DFT results

1. V4WRu [Cmmm]: HSE06 hybrid DFT bulk modulus 258 GPa
2. Hf4Sn2Bi3Sb3 [Fmm2]: DFT (PBEsol) bulk modulus 90 GPa
3. Mg4Pt3AuAlGa [P1]: PET-OMat-S (machine-learned potential) bulk modulus 92 GPa
4. Rh3Al5 [P-6m2]: DFT (PBEsol) bulk modulus 135 GPa
5. Pd2AuIn3 [P-3m1]: HSE12s bulk modulus 107 GPa
6. RbRhS2 [R-3m]: PET-MAD-S 1.6 (machine-learned potential) bulk modulus 70 GPa
7. Cs2AgPbF6 [Fm-3m]: DFT (PBEsol) bulk modulus 53 GPa
8. CeAgO [P4/nmm]: MACE-MPA-0 (machine-learned potential) bulk modulus 63 GPa
9. Zr4AuGe [I422]: PET-OMAD-S (machine-learned potential) bulk modulus 111 GPa
10. Na2SrAsF [P4/mmm]: DFT-LDA bulk modulus 46 GPa
11. CaPtGe [Imm2]: SevenNet-0 (machine-learned potential) bulk modulus 76 GPa
12. ordered NbW0.5Mo0.5 [Pmmm]: r2SCAN meta-GGA bulk modulus 235 GPa
13. CaMgSi2N4 [I-4]: SevenNet-0 (machine-learned potential) bulk modulus 141 GPa
14. CdHg2S2Se [R3m]: PET-OMAD-S (machine-learned potential) bulk modulus 55 GPa
15. Li2SiF6 [P-31m]: PET-MAD-S 1.6 (machine-learned potential) bulk modulus 69 GPa
16. Sr2ZnSe2F2 [P-4m2]: WC bulk modulus 59 GPa